According to rev-vdW-DF2, the reaction Ru(dmpd)* + O* → Ru(CH3C(CH)CHC(CH2)CH3)* + OH* on Ru(10-15) (dmpd: 2,4-dimethylpentadienyl) (remark: this method missed its lab check) has an Ea relative to separately adsorbed reactants of 1.71 eV.